amorphous SiO2 with 4.1 OH per nm², reaction [C2H3O2]* + WF6 → F* + [C2H3O2]WF5 at a full inhibitor layer of acetic acid (bound by AcOH + OH* → C2H3O2* + H2O; 3.4 per nm²), 1.45 nm² cell, gas at 10 Pa
functional: transition-state theory on r²SCAN+rVV10
remark: not checked against measurements; an unconfirmed saddle; one patch of a glass that a learned potential made; the slab has a lower form; with estimated vibrations
log10 of the net rate per site in s⁻¹ at 250 °C, ignoring competing reactions: -9.2
log10 of the net rate per site in s⁻¹ at 400 °C, ignoring competing reactions: -7.4
log10 of the net rate per site in s⁻¹ at 550 °C, ignoring competing reactions: -6.2